Calculated properties

We ran r²SCAN ΔSCF on r²SCAN+rVV10 geometries on a Si atom (in F2Si; bonded to 2 F, and to Cl and Si of the surface) of reacted SiF2 (turned into ClF2Si (with Cl from the slab, on Si)) on Si(100)-(2×1), with one Cl on each dimer atom (coverage 0.85 per nm²) (remark: its lab check passed, but had no case like this; other products may be lower) and found that its EB(Si 2p3/2) (adsorbate-free surface E_vac = 0, calibrated to one experimental line) is 108.07 eV, its silicon 2p3/2 core-electron binding energy shift (ΔCEBE) from the same level in the substrate is 3.15 eV, its initial-state contribution to the Si 2p3/2 core-level shift relative to the substrate peak is 1.68 eV and its Si 2p3/2 final-state shift vs. the substrate line is 1.47 eV.